Crystal	Symmetry	Method	Result	measured
Li$_{3}$Zr$_{4}$Ni$_{4}$In$_{3}$Sn	R3m, No. 160	HSE06 hybrid DFT	E$_{form}$ -0.53 eV/atom	-
Zn$_{2}$AlO$_{2}$N	Cmc2$_{1}$, No. 36	r2SCANh	theoretical energy band gap 3.11 eV	-
realgar (arsenic(II) sulfide)	-	Boltzmann transport at a constant relaxation time (r2SCAN's bands fitted to HSE06's, with spin-orbit coupling)	n-type PF_max (600 K, τ = 10 fs) 12.2 μW/(cm K²); maximum n-type power factor along the best axis at 600 K (τ = 10 fs) 18.5 μW/(cm K²); (S²σ)_max for hole doping (CRTA, τ = 10 fs, T = 600 K) 13.6 μW/(cm K²); best-axis power factor S²σ at optimal hole doping at 600 K for a relaxation time of 10 fs 17.7 μW/(cm K²); inertial (conductivity) effective mass at 10²¹ electrons/cm³ and 600 K 3.12 m_e; S (n-type, 10²¹ cm⁻³, 600 K, constant τ) -92 uV/K	-
ZnAu$_{2}$SiTe$_{4}$	I$\bar{4}$2m, No. 121	r2SCAN meta-GGA	theoretical energy band gap 0.00 eV	-
La$_{3}$Mg$_{2}$TaO$_{9}$	P2$_{1}$/c, No. 14	HSE06 hybrid DFT	theoretical energy band gap 5.30 eV	LaMg0.6667Ta0.3333O3 (alloy, perovskite): optical gap = 4.6 eV (powder, diffuse reflectance)
Zn2GaTaN4	I-4	HSE06 hybrid DFT	theoretical lowest direct bandgap 4.40 eV; theoretical E$_{g}$ (with SOC) 3.62 eV	-
Dy$_{4}$PbSb$_{3}$	Pm$\bar{3}$m, No. 221	r2SCAN meta-GGA	E$_{form}$ -1.17 eV/atom	-
TbThSe$_{2}$	R$\bar{3}$m, No. 166	GGA-PBEsol	bulk modulus K 99 GPa	-